Crystal & Space group & Case & Theory & Distance between Sr and its nearest neighbor O in the +1 charge state [Å] & Δr(Sr) from the lattice site, q = +1 [Å] & Distance between Sr and its nearest neighbor O in the 0 charge state [Å] & Δr(Sr) from the lattice site, q = 0 [Å] & Distance between Sr and its nearest neighbor O in the -2 charge state [Å] & Δr(Sr) from the lattice site, q = -2 [Å] \\
\hline
HZO & P$\bar{1}$ & Sr replacing Hf (Sr$_\text{Hf}$), an ordered alloy & DD-RSH-CAM & 2.25 & 0.24 & 2.27 & 0.18 & 2.27 & 0.11 \\